DFT results

r2SCAN meta-GGA predicts that the (10-10) surface of Y3Rh2NiIn3 (space group P-62m) (12.8 Å film) has a mean nearest-neighbour (NN) spacing of 2.767 angstrom, a slab thickness between the outermost nuclei of 11.34 angstrom and a minimum atomic pair distance r_min of 2.656 angstrom.